Calculated properties

We ran r²SCAN on the (111) surface of Nb7B6C3 (Cmmm) and found that its surface energy γ is 2.27 J m-2.
We ran r²SCAN on a (110)-oriented surface of Ba7SrTi8O24 (I4mm, no. 107) and found that its surface energy γ is 1.33 J m-2.